| compound | symmetry | functional | specific heat at constant volume at 298 K [kJ/(kg K)] |
|---|---|---|---|
| YAlO2S | P4mm | r2SCAN | 0.535 |
| silver hexafluoroantimonate(V) | R-3 | r2SCAN | 0.484 |
| Ca2Pd3O8 | C2/m | r2SCAN | 0.459 |
| Ba2ZnAs2 | Cmc2_1 | r2SCAN+rVV10 | 0.247 |
| calcium lanthanum sulphide | I-42d | r2SCAN | 0.366 |
| La2Hf2O5Te2 | I4/mmm | r2SCAN+rVV10 | 0.243 |
| Hf2ZrS6 | C2/m | r2SCAN+rVV10 | 0.316 |
| SiAsS | P-1 | r2SCAN+rVV10 | 0.473 |
| Sr3ErRhO6 | R-3c | r2SCAN | 0.362 |
| CaLaNS | R3m | r2SCAN | 0.400 |
| Tl2PdCl6 | Fm-3m | r2SCAN+rVV10 | 0.290 |
| BiNi2BP2O10 | P2_1/m | r2SCAN+U | 0.460 |
| h-BN | P63/mmc | r2SCAN+rVV10 | 0.781 |
| Mg2CdSeS2 | Cmc2_1 | r2SCAN+rVV10 | 0.445 |
| MnMoTeO6 | P2_12_12 | r2SCAN+U+rVV10 | 0.459 |
| CdSiAsP | I2_12_12_1 | r2SCAN | 0.357 |